Computed values

Calculations on Mg2AgGaSe2S2 (space group Fmm2) with HSE06 yield a theoretical band gap of 2.89 eV. Calculations on ordered Cd₀.₂₅Zn₀.₇₅S₀.₅Se₀.₅ (space group Amm2, orthorhombic) with PBEsol yield a formation energy of -0.67 eV/atom. With HSE06, we obtain for Sb substituting for Al in Co2AlSi2 (space group P-3m1) (1 in 6) a density of states within about 0.4 eV of the Fermi level of 0.185 states/eV per atom. With r2SCAN, we obtain for Sr₂SnSbP (space group Cm, monoclinic) a hole mass (harmonic mean over directions) of 0.273 m_e and an energy of mixing from Sr2SnSb2 and Sr2SnP2 in the Cmc21 structure of 28.42 meV/atom. Calculations on a palladium substitutional on gold (site 2 of 3) in V₂Au₃ (space group P4/nmm, tetragonal) (substituted fraction x = 1/24) with r2SCAN (remark: not the ground state; doubtful: the cells may be in different spin or electronic states, so their differences needn't come from the stated change) yield a substitution energy of -1.00 eV. Calculations on Re substituting for Mn in a sheet of MgMn2O8 (1 in 6) with r²SCAN+rVV10 (remark: doubtful: it includes the strain energy of another functional's geometry) yield a substitution energy of -2.86 eV. With PET-OMat-S (machine-learned potential), we obtain for Ga₂AlAsSb₂ (space group C222, orthorhombic) a bulk modulus of 50 GPa. Calculations on an atomically thin sheet of YTeBr (space group Pmmn, orthorhombic) (1-layer slab) with r²SCAN+D3(BJ) yield a formation energy of -1.93 eV/atom.